{"compound": "monoclinic ZrVS₄ (zirconium vanadium sulfide)", "space_group": "Pc, monoclinic", "system": "(010) facet, 12.0-Å-thick slab", "method": "PBEsol+DMFT", "calculated band gap [eV]": 0.00}
{"compound": "orthorhombic La₃Al₂Sn₂ intermetallic", "space_group": "Immm, orthorhombic", "system": "(010) facet, 9.1-Å-thick slab", "method": "DFT-HSE06", "calculated band gap [eV]": 0.00}